Computed values

- amorphous Ga2O3, O atom (bonded to 3 Ga; 2.86 Å from the defect) at an O vacancy (charge 0; the missing O was bonded to 3 Ga; nearest metals Ga at 1.6 Å, Ga at 1.6 Å, Ga at 2.7 Å, Ga at 3.1 Å and Ga at 3.6 Å): HSE06 on r2SCAN geometries (remark: such values missed their lab check; a learned potential made the glass) ¹⁷O quadrupolar coupling constant C_Q 6.28 MHz
- hydroxylated monoclinic (-111) HfO2 with surface densities of 2.3 × 10¹⁴ cm⁻² terminal OH, 2.3 × 10¹⁴ cm⁻² bridging OH and 2.3 × 10¹⁴ cm⁻² H2O, surface O atom (bonded to 2 Hf, and to C of the adsorbate; 1.0 Å below the adsorbate-free surface's top heavy atom) beside intact adsorbed hexafluoroacetylacetone (enol), coverage 0.76 per nm²: HSE06 ΔSCF on r2SCAN+rVV10 geometries (remark: its lab check passed, but had no case like this; at best metastable, as a reacted form is lower; a bond of the surface opens) BE(O 1s) relative to E_vac of the surface prior to adsorption (single-line experimental calibration) 536.26 eV, O 1s BE shift from the substrate signal 1.53 eV
- gaseous Co(SiHCl2)(tmeda)Cl, tmeda: tetramethylethylenediamine: ωB97X-D3(BJ) electric dipole magnitude 8.92 D
- a-Zn2SiO4, reaction Zn-O + HCl → Zn-Cl + H-O of one molecule with one Zn-O bond, at one 1.95 Å bond picked as typical, with the attacked Zn bonded to 4 O, and the leaving O to 1 Si and 2 Zn at angles of 109° and 135° to the bond: rev-vdW-DF2 on r2SCAN+rVV10 geometries (remark: the same calculation in r2SCAN+rVV10 missed its lab check on reaction energies; a learned potential made the glass; other bonds change too; the search is unsure in glasses with a metal; the molecule falls apart with no barrier) energy change on reaction, starting from the free gas and the gas-free glass (negative when favoured) 1.04 eV
- reaction Ti(CH3)2Cp2* → Ti(CH3)Cp2* + CH3* on Si-terminated C54-TiSi2(111) precovered with 7.7 CH3 per nm², 1.82 nm² cell: RPBE//rev-vdW-DF2 (remark: the surface itself rearranges; the reactant is unbound in this method, so this means little) activation barrier relative to the adsorbed reactant 1.59 eV
- rhodium silicide RhSi in Pnma, vacancy-assisted Pd migration, on Rh's site, paired with a vacancy of Rh, axes b < a < c: optB86b-vdW on r2SCAN geometries (remark: not checked against measurements; an upper bound; activation energies built on it missed their lab check) activation energy for migration in the [010] direction 2.87 eV, in-plane (001) migration barrier, upper bound 2.92 eV, upper-bound activation energy for migration in three dimensions 3.34 eV, energy of the highest solute–vacancy exchange transition state above the lowest-energy solute–vacancy pair 2.46 eV
- Si(001)–HfO2 interface, Si atom (bonded to 1 O at 1.64 Å and 3 Si at 2.33 to 2.42 Å; bonded to the added O; 0.7 Å into the Si from the interface) at a Si dangling bond (backed by three Si) with added OH (charge 0; 0.5 Å into the amorphous HfO2 from the interface) in a stack: r2SCAN ΔSCF on HSE06 geometries (remark: atoms' shifts narrowly missed their lab check; one small model of the interface; the frozen core made Si's shifts 12% too large in test molecules) binding-energy shift of the Si 2p photoemission line from its mean position in the defect-free Si interior 0.58 eV
- a single In adatom at a close-packed step of fcc Co(100): r2SCAN+rVV10 (remark: this method missed its lab check on metal adatoms) adsorption energy at the step foot, relative to the free atom (negative = bound) -3.734 eV